Calculated properties

Crystal & Space group & Theory & G$_{iso}$ [GPa] & Orientation-averaged Young's modulus [GPa] & ν$_{iso}$ & C11 [GPa] & C12 [GPa] & C13 [GPa] & experiment \\
\hline
YB6 & Pm-3m & BEEF-vdW & 75.3 & 197 & 0.309 & 455 & 31.3 & 31.3 & Young's modulus 383 GPa \\